At the HSE06 ΔSCF on r2SCAN+rVV10 geometries level, a Hf atom (in C11H13Hf; bonded to 11 C, and to O of the surface) of the adsorbed product of the step O-H* + HfCp2Me2 → O-Hf(C5H5)2Me* + CH4 on hydroxylated (-111) surface of monoclinic HfO<sub>2</sub> with 2.3 terminal and 2.3 bridging OH groups per nm² (0.76 nm⁻² coverage) (remark: its lab check passed, but had no case like this; the product may have lower forms; less sure for a transition metal in a compound) shows a Hf 4f7/2 binding energy shift relative to the substrate peak of -0.77 eV.
According to RPBE//r2SCAN+rVV10, the reaction O(surface) + 2 HBr(g) → 2 Br(surface) + H2O(g) on initially bare amorphous InGaZnO4, after replacing 1.7 O per nm² by 2 Br each (1.16 nm² cell) (remark: not checked against measurements; one patch of a glass that a learned potential made) has a mean energy of reaction for building up this coverage from zero of -2.35 eV and a mean ΔE<sub>rxn</sub> from 0.9 nm⁻² up to this coverage of -2.13 eV.
According to rev-vdW-DF2, the reaction CH3C(CH2)CHC(CH3)CH2O* → CH3C(CH)CHC(CH3)CH2O* + H* on Ru(10-11) has a carbon-hydrogen distance in the activated complex (bond being broken) of 1.63 angstrom, a magnitude of the TS imaginary frequency with the slab atoms held fixed of 836 cm^-1, a total net Bader charge of the adsorbed species in the TS geometry of -1.05 e and a zero-point energy correction to the forward activation energy of -0.10 eV.
At the HSE06+rVV10 on r2SCAN+rVV10 geometries level, one Pd atom on free-standing monolayer 1H-MoS2 with one S vacancy in the upper face, at 2% biaxial tension (remark: not checked against measurements) shows a penetration barrier from above, relative to the landing site of 4.70 eV and a through-layer migration barrier for an atom landing on the lower face, relative to its landing site of 2.64 eV.
According to DD-RSH-CAM, the Re<sub>Zr</sub> defect in ZrO<sub>2</sub> (zirconia) in Pca2<sub>1</sub> (remark: spin-orbit coupling matters here, and is left out; less sure for a partly filled d or f shell) has a transition level ε(3+/1+) measured from the VBM of 2.45 eV, a transition level ε(3+/1+) measured down from the CBM of 4.02 eV, a transition level ε(1+/0) measured from the VBM of 3.25 eV, a transition level ε(1+/0) measured down from the CBM of 3.22 eV, a transition level ε(0/1-) measured from the VBM of 5.06 eV and a transition level ε(0/1-) measured down from the CBM of 1.40 eV.
According to r2SCAN molecular dynamics, the recoil ejection of Cl from the surface of (2×1)-reconstructed silicon (100) surface with one chlorine atom bonded to each dimer atom (kick 25° from the outward normal at a random open azimuth to the Cl atom, which has 1 Cl-Si bond to the surface and is outermost, 1.18 nm² cell at 0 K) (remark: not checked against measurements) has an estimated outward kinetic energy of the ejected Cl atom after a recoil of 5.119 eV of 0.21 eV and an estimated outward kinetic energy of the ejected Cl atom after a recoil of 6.609 eV of 1.62 eV.
According to PBE0-D3(BJ)//ωB97X-D3(BJ), the gas-phase dissociative electron attachment e⁻ + GaH2(OSiMe3) → GaH(OSiMe3)⁻ + H (remark: not checked against measurements) has a 0 K thermochemical limit for the reaction of 1.58 eV.
At the HSE06 on r2SCAN+rVV10 geometries level, vacancy-compensated antipolar Pbca-ZrO<sub>2</sub> (12.5 cation% Al, 6.25 cation% Ge, 3.12% of O sites vacant) (zero stress, one Zr<sub>26</sub>Al<sub>4</sub>Ge<sub>2</sub>O<sub>62</sub> special quasirandom structure (SQS)) (remark: not checked against measurements) shows a calculated energy band gap (counting any defect levels) of 5.01 eV.
At the ωB97X-D3(BJ) level, the gas-phase metathesis of MoF<sub>6</sub> with SiH<sub>3</sub>N(CH<sub>3</sub>)<sub>2</sub> to form Mo(N(CH<sub>3</sub>)<sub>2</sub>)F<sub>5</sub> and SiH<sub>3</sub>F shows a length of the newly formed Mo–N bond in the first product of 1.89 angstrom, a MBO of the newly formed Mo–N bond in product 1 of 1.25, a Hirshfeld charge of Mo in the first product of 1.03 e, a d(Si–F) of the new bond in the second product of 1.61 angstrom, a BO_Mayer(Si–F) of the new bond in product 2 of 1.06 and a Hirshfeld charge on Si in the second product of 0.43 e.
According to a collision-limit estimate on ωB97M-V//PBE0-D3(BJ) with Lindemann falloff, the gas-phase reaction cyclo[CH2CH2CH2CH2CH2CH2CHCH] → cyclo[CH2CH2CH2CHCH2CH2CHCH] + H (remark: not checked against measurements) has a common logarithm of an upper bound to k in s⁻¹ at 300 °C, N<sub>2</sub> bath gas at 100 Pa of -18.0.
At the r2SCAN on PBEsol geometries level, randomly distributed H_C substitutional defects in TaC (tantalum carbide) in Fm-3m (defect-to-lattice-site ratio 5.8:100, corresponding to 12% of the carbon positions) shows a density of states at the Fermi level of 0.28 states/(eV atom).
At the HSE level, an O vacancy near the (0001)-oriented 4H-SiC/Al<sub>2</sub>O<sub>3</sub> interface (0.5 Å into the amorphous Al2O3 from interface 2, the C face, (000-1), of 4H-SiC against Al2O3, at a site bonded to 1 Al + 1 C, Fermi level at the VBM of 4H-SiC, against O2 molecules) (remark: one site in one model; not converged with the cell's size; not checked against measurements) shows an E^f (q = -2) of 5.63 eV.
At the LDA on PBEsol geometries level, randomly placed P atoms on Si sites in TiSi2 in Fddd (2.9 per 100 lattice sites, or 4% of the Si sites) shows a density of states at the Fermi level of 0.36 states/(eV atom).
According to harmonic transition-state theory on optB88-vdW//rev-vdW-DF2, the elementary step BH<sub>2</sub>N(C(CH<sub>3</sub>)(NCH<sub>3</sub>))(CH<sub>3</sub>)* → BHN(C(CH<sub>3</sub>)(NCH<sub>3</sub>))(CH<sub>3</sub>)* + H* on the (111) surface of nickel (remark: the same calculation in rev-vdW-DF2 missed its lab check on barriers) has a 200 °C forward rate constant, log10(k/s⁻¹) of 11.9, a 300 °C forward rate constant, log10(k/s⁻¹) of 12.2, a 400 °C forward rate constant, log10(k/s⁻¹) of 12.5, a log10 k<sub>b</sub> (s⁻¹ per site, unit coverages) at 300 °C of 10.2 and a base-10 logarithm of the reactive sticking coefficient at 300 °C of 0.0.
At the RPBE//r2SCAN+rVV10 level, the reaction Hf-N-H* + Ti(NMe2)4 → Hf-N-Ti(NMe2)3* + HNMe2 (next cycle's ligand exchange; following N-H* + HfCl4 → N-HfCl3* + HCl and then N-HfCl3* + NH3 → N-HfCl2(NH2)* + HCl and then N-HfCl2(NH2)* + NH3 → N-HfCl(NH2)2* + HCl and then N-HfCl(NH2)2* + NH3 → N-Hf(NH2)3* + HCl; the grafted Hf is bonded to one N and two NH2 of the surface) on β-Si<sub>3</sub>N<sub>4</sub>(0001) with 6.0 surface NH<sub>2</sub> and 6.0 surface NH species per square nanometre (1.50 nm² supercell) (remark: not checked against measurements) shows an adsorption energy before reaction (negative if bound) of 1.20 eV, an energy change on going from the separated reactants to the separated products of 0.29 eV, a reaction energy at the most stable site found, from separated reactants to separated products of 0.40 eV, a reaction energy ΔE, separated reactants → adsorbed products (before desorption) of 0.90 eV and a ΔE<sub>des</sub> of the gaseous product of -0.61 eV.
According to CCSD(T)//PBE0-D3(BJ), the gas-phase reaction [La(SH)3]2 → 2 La(SH)3 (remark: not checked against measurements) has a dissociation enthalpy ΔH at 298 K of 280.3 kJ mol⁻¹.
According to CCSD(T)//ωB97X-D3(BJ), the gas-phase dissociation GeH3(iBu) → GeH2(iBu) + H (remark: not checked against measurements) has a bond strength (BDE, 0 K) of 3.61 eV.
At the rev-vdW-DF2//r2SCAN+rVV10 level, the reaction HCl(g) → Cl(surface) + 1/2 H2(g) on initially bare W(110), after adsorbing 14.2 Cl per nm² (0.85 nm² cell) (remark: r2SCAN+rVV10 missed its lab check; a rebuilt layer, which a real surface needn't reach) shows a mean energy of reaction for building up this coverage from zero of -1.11 eV.
At the ωB97M-V/SMD//B3LYP-D4 level, the aqueous cleavage of the Al-O bond of [AlF2(H2O)3-OH2]⁺ by water (water exchange in pure water, 3 additional explicit water molecules) (remark: this method missed its lab check; ωB97M-V's barriers on metals are below measured ones) shows a gas-phase ΔE<sub>el</sub> part of the activation Gibbs energy at 25 °C of 44.9 kJ mol⁻¹, a solvation contribution to the Gibbs free energy of activation (implicit solvent, 25 °C) of -8.3 kJ mol⁻¹, a ΔZPE‡ at 25 °C of -3.2 kJ mol⁻¹, a thermal enthalpy term ΔH‡_therm of the Gibbs energy of activation at 25 °C of 0.2 kJ mol⁻¹ and an entropic component of the activation free energy (−TΔS, 25 °C) of -1.5 kJ mol⁻¹.
According to r²SCAN, an In atom (neighbours O at 2.07, 2.09, 2.18 and 2.31 Å; H at 1.91 Å; nearest metal In at 3.33 Å; 1.91 Å from the defect) at interstitial H (charge -1; as H on metal; nearest metals In at 1.9 Å, In at 2.0 Å, Ga at 2.8 Å, In at 3.0 Å and In at 3.1 Å) in amorphous indium gallium zinc oxide with an atomic ratio of In:Ga:Zn = 4:1:1 (remark: such values missed their lab check, which had only other elements; a learned potential made the glass; usually not the lowest form at this charge) has a ¹¹⁵In NMR quadrupolar coupling parameter C_Q of 167 MHz and an asymmetry η<sub>Q</sub> of the quadrupole coupling tensor of 0.86.
According to optB88-vdW//rev-vdW-DF2, the reaction Ru(Cp)* + H* → Ru* + CpH* on Al-terminated RuAl(100) (remark: this method puts whole depositions too far uphill) has an energy change of the surface reaction, each species adsorbed on its own of 1.33 eV.
According to r2SCAN on r2SCAN+rVV10 geometries, a Cl atom (bonded to Hf; one of 2 alike) of intact adsorbed HfCl4 on Mo(110), with half a layer of O in threefold hollows (2×1) (coverage 0.89 per nm²) (remark: at best metastable, as a reacted form is lower) has a ground-state Bader charge of Cl of -0.59 e, a final-state partial charge on Cl from Bader analysis, including the charge of the core hole of 0.06 e and a ΔN<sub>Bader</sub> of the adsorbate (core-hole state minus ground state, overestimates charge transfer) of 0.52.
According to HSE06 (relaxed in HSE06), interstitial F in amorphous Ga-Zn-O with an Ga/Zn atomic ratio of 1/5 (site occupied as fluoride at defect charge -1, F bound 1.89 Å from Ga and 2.01 Å from Zn, electron chemical potential at the CBM, ½F<sub>2</sub> reference state) (remark: a learned potential made the glass; not checked against measurements; one site in one model) has a defect formation energy E^f[X^q] for q = -1 of -3.58 eV.
At the PBE0-D3(BJ)/SMD//B3LYP-D4 level, Si-Ge bond breaking by H2O, with assistance from NH<sub>3</sub>, in the water-solvated Si(GeH<sub>3</sub>)(OH)<sub>2</sub>-GeH<sub>3</sub> cluster model of SiGe (associative pathway, 3 additional explicit waters, etchant concentration 1 mol/L) (remark: this method missed its lab check; ωB97M-V's barriers for Ge and SiGe are far above those from measured etch rates) shows a Gibbs free energy of activation ΔG‡ at 25 °C for the greatest climb from the reactants or any previously reached minimum of 57.2 kJ mol⁻¹ and a log₁₀(k<sub>TST</sub>/s⁻¹) per bond (25 °C, [etchant] = 1 M) of 2.8.